Calculated properties

- SrCu2Al2 (I4/mmm), (213) surface: r2SCAN work function 3.57 eV
- ordered Ti₃In₀.₅Ga₀.₅ (Pm3̄), (221)-oriented surface: PBEsol work function 3.75 eV
- HfTaSnB₃ (Cmcm), (010)-oriented surface: r2SCAN work function 4.98 eV
- La₂Os (Pnma), (110)-oriented surface: r2SCAN work function 2.69 eV
- V₆ReFe (I4/mmm), (101)-oriented surface: r2SCAN work function 4.13 eV
- Hf₂Zr₂HgC₃Bi₂ (P3̄m1), (0001)-oriented surface: r2SCAN work function 4.47 eV
- ScVOs₂ (Fm3̄m), (110)-oriented surface: r2SCAN work function 4.38 eV
- Zr₆Sn₂C (P2₁/c), (010)-oriented surface: r2SCAN work function 3.37 eV